DFT results

With AM05, we obtain for Au3Mg (space group I4/mmm) (+2% uniaxial strain along [001], other dimensions held) a DOS within ~0.2 eV of E$_{F}$ of 0.304 states/eV per atom and a mean Fermi speed of 11.34 10⁵ m/s.
With WC, we obtain for L12 AuCu$_{3}$ (space group Pm$\bar{3}$m, no. 221) a computed E$_{g}$ of 0.00 eV. In experiments on AuCu3 (Pm-3m), the band gap is 0 eV (a metal, no gap).
With r2SCAN+rVV10, we obtain for Na$_{2}$AlH$_{5}$ (space group P4/mmm, no. 123) (+3.6% (110) biaxial strain, out-of-plane dimension fixed) an optical absorption threshold at 10 per micron of 5.057 eV, a reflectance at 589 nm of 7.662 %, an optical constant n at 589 nm of 1.766, an imaginary part of the refractive index at 589 nm of 0.000, an optical constant n at 193 nm of 2.489 and an imaginary part of the refractive index at 193 nm of 0.932.
With LAK, we obtain for Ru2CuAl (space group P2/m) a computed E$_{g}$ of 0.00 eV.